Calculations on a film of dimolybdenum nitride (101) on ScAl3N4(010) [wurtzite (11-20)] with r2SCAN+rVV10 with HSE06 band edges (remark: this method failed a lab check: a barrier's change between two metals on one substrate) yield a barrier height ΦBn of 2.14 eV and a barrier height ΦBp of 2.90 eV.
With r2SCAN with hybrid band edges, we obtain for a-Hf0.9Tb0.1O1.95 deposited on 1L tungsten diselenide (remark: a learned potential made the glass; this method failed its lab check; 4f levels left out) a conduction band step from the semiconductor to the insulator of 1.515 eV and a valence band step from the insulator to the semiconductor of 2.712 eV.
With r2SCAN with HSE06 band edges, we obtain for VN on AlGaN2(0001) (remark: this method failed its lab check) a barrier height ΦBn of 1.84 eV and a barrier height ΦBp of 2.35 eV.
With r2SCAN with HSE06 band edges, we obtain for the trinickel boride/SiGe(100) interface (remark: this method failed its lab check) a barrier height ΦBn of 0.72 eV and a barrier height ΦBp of 0.31 eV.
Calculations on a film of VRh3(100) on trigonal silicon nitride (10-10) with r2SCAN+rVV10 with HSE06 band edges (remark: this method failed a lab check: a barrier's change between two metals on one substrate) yield a barrier height ΦBn of 3.95 eV and a barrier height ΦBp of 2.19 eV.
Calculations on a film of molybdenum(100) on Ca4As2O(001) with r2SCAN+rVV10 with HSE06 band edges (remark: this method failed a lab check: a barrier's change between two metals on one substrate) yield a barrier height ΦBn of -0.04 eV and a barrier height ΦBp of 1.90 eV.
With r2SCAN with HSE06 band edges, we obtain for MgB2 on 3C-SiC(110) (remark: this method failed its lab check) a barrier height ΦBn of 0.37 eV and a barrier height ΦBp of 1.85 eV.
With r2SCAN with HSE06 band edges, we obtain for the CuAl/germanium(100) interface (remark: this method failed its lab check) a barrier height ΦBn of 0.48 eV and a barrier height ΦBp of 0.17 eV.
With HSE, we obtain for Al in place of Si at the interface of C54-TiSi2(010) on Si(001) (1.35×10¹⁴ per cm²) (remark: an idealized interface; the same calculation in r2SCAN failed its lab check) an n-type SBH of 0.45 eV and a p-type Schottky barrier height of 0.70 eV.
With HSE, we obtain for As in place of Si at the interface of CoSi2(111) on Si(111), type A (1.95×10¹⁴ per cm²) (remark: an idealized interface; the same calculation in r2SCAN failed its lab check) an n-type SBH of 0.16 eV and a p-type Schottky barrier height of 1.00 eV.
With r2SCAN+rVV10 with HSE06 band edges, we obtain for a film of hexagonal niobium nitride (10-10) on lithium tantalate (11-20) (remark: this method failed a lab check: a barrier's change between two metals on one substrate) a barrier height ΦBn of 2.12 eV and a barrier height ΦBp of 3.12 eV.
Calculations on a film of Nb3Se4(11-20) on zinc metavanadate (10-1) with r2SCAN+rVV10 with HSE06 band edges (remark: this method failed a lab check: a barrier's change between two metals on one substrate) yield a barrier height ΦBn of 0.54 eV and a barrier height ΦBp of 3.04 eV.
With r2SCAN with HSE06 band edges, we obtain for ZrZn2 on GaN(000-1) (remark: this method failed its lab check) a barrier height ΦBn of 0.57 eV and a barrier height ΦBp of 2.58 eV.
Calculations on the CuGa2/gallium nitride (10-10) interface with r2SCAN with HSE06 band edges (remark: this method failed its lab check) yield a barrier height ΦBn of 0.81 eV and a barrier height ΦBp of 2.34 eV.
With r2SCAN+rVV10 with HSE06 band edges, we obtain for a film of Sb2Te(0001) on copper indium telluride (110) (remark: this method failed a lab check: a barrier's change between two metals on one substrate) a barrier height ΦBn of 0.51 eV and a barrier height ΦBp of 0.33 eV.
With r2SCAN+rVV10 with HSE06 band edges, we obtain for 1L zirconium disulfide supported on tantalum disulfide (remark: this method failed a lab check: a barrier's change between two contacts, against spectra) a barrier height ΦBn of 1.016 eV and a barrier height ΦBp of 0.97 eV.